Simulation summary

| Formula | Symmetry | Case | Theory | Valence band maximum below the vacuum level [eV] |
|---|---|---|---|---|
| Na2UO4 | Pbam | (100) surface, 5.7 Å film | r2SCAN+D3(BJ) | 5.75 |
| Cd4ZnSTe4 | Imm2 | (100) surface, 4.4 Å film | r2SCAN meta-GGA | 5.44 |